First-principles data

Na4Ga3Ge3O12Br [P-43n], (211) surface, ending in half a plane of O over O, half a plane of Na, NaGaGeO (out of NaGaGeO2) and 2 O, from the bulk band edges by r²SCAN -> electron affinity 3.67 eV